Computed values

At the r2SCAN+rVV10 level, the reaction O-H* + Ru(EtCp)2 → O-Ru(EtCp)* + EtCpH (Ru(EtCp)2 = bis(ethylcyclopentadienyl)ruthenium) at a full inhibitor layer of trimethoxy(phenyl)silane (bound by SiPh(OMe)3 + H* → SiC8H11O2* + CH4O; 2.1 per nm²), less one molecule per cell, on amorphous SiO2 with 4.1 OH per nm² (1.45 nm² cell) (remark: one patch of a glass that a learned potential made; the reference layer relaxed to a lower form; the slab has a lower form) shows a reacting H-C distance at the transition state of 1.14 Å, a reacting Ru-O distance at the transition state of 2.86 Å, a reacting O-H distance at the transition state of 1.73 Å, a minimum reacting Ru-C separation at the transition state among 5 of 2.17 Å and a longest reacting Ru–C distance at the TS (of 5) of 2.43 Å.